When PtPdPb [C2/m] is calculated with HSE06, the electronic DOS in a window of about ±0.2 eV centered on the Fermi energy is 0.335 states/eV per atom, the arithmetic mean of the Voigt and Reuss shear moduli is 29.29 GPa, the polycrystalline Young's modulus (Hill) is 81.62 GPa, the Hill-averaged Poisson ratio is 0.394, the longitudinal wave velocity of the polycrystalline aggregate is 3.282 km s⁻¹ and the transverse sound velocity v_t of the polycrystalline aggregate is 1.376 km s⁻¹.